First-principles data

1. In$_{3}$SeF$_{7}$, Br substituting for F ($\mathrm{Br_{F}}$) (site 1 of 3) in a sheet, 1 in every 21 substituted: SevenNet-0 (machine-learned potential) substitution energy E$_{sub}$ 1.9 eV
2. TaIr (Pmma), Co substituting for Ir ($\mathrm{Co_{Ir}}$) (site 2 of 2), 1 in every 12 substituted: DFT-HSE06 substitution energy E$_{sub}$ 2.0 eV
3. Ti$_{5}$In, (010) surface slab, thickness ≈ 12 Å: rMS-RPBEl electronic density of states near the Fermi level (within about 0.2 eV) 1.538 states/eV per atom
4. rock-salt ScS (Fm-3m): MS2 electronic density of states near the Fermi level (within about 0.4 eV) 0.507 states/eV per atom